Formula, Space group, System, Theory, Result
rhombohedral intermetallic Mn2Fe2Ni3, "R3m, rhombohedral", -, MEAM (force field), lowest optical phonon at the zone centre (negative if imaginary) 51.80 cm⁻¹
NbNi7, Fm-3m, -, r2SCAN meta-GGA, density of states within about 0.2 eV of the Fermi level 0.882 states/eV per atom; spin polarisation near the Fermi level -72.24 %; largest spin moment on one atom 0.955 μB
tetragonal intermetallic Ir2AgZn5, "I4/mmm, tetragonal", -1% uniaxial strain along [100], MS0, density of states within about 0.2 eV of the Fermi level 0.357 states/eV per atom
monoclinic InB3NP3, "Pm, monoclinic", at 12 GPa, GGA-PBEsol, reflectance at 589 nm 48.52 %; refractive index at 193 nm 1.786; extinction coefficient at 193 nm 2.483